Calculated properties

We ran RPBE//rev-vdW-DF2 on N₂* → 2 N* on CN-precovered Mo(110) (5.3 CN/nm²) (slab cell with a surface area of 1.12 nm²) (remark: the layer rearranges into a higher form than its reference, and a lower one may exist) and found that its transition-state energy relative to the separately adsorbed products is 2.67 eV and its change in apparent activation energy relative to the clean surface, both measured from the gas phase is 1.15 eV.